Calculated properties

crystal & space group & system & functional & result \\
\hline
alpha-silver metavanadate & C2/c, no. 15 & Si dopant on a vanadium site & the study of a defect (r2SCAN, against HSE06's band edges) & defect formation energy (DFE) with EF at the center of the band gap, under defect-favoring growth conditions 1.03 eV \\
orthorhombic WCoB & Pnma, no. 62 & - & the RPA on the rivals' mixture (on r2SCAN's orbitals) & energy relative to the competing phase assemblage in the random-phase approximation -33 meV per atom \\
trigonal HfZr2Al12C12 & P-31m, no. 162 & - & r2SCAN & ρ 4.33 g/cm^3; signed distance to the hull of all other phases (positive above) 18 meV per atom; cohesive energy of the solid 6.03 eV atom⁻¹ \\
Ti4GeSi7 & P-1 & - & r2SCAN & shear modulus G 110 GPa; E 259 GPa \\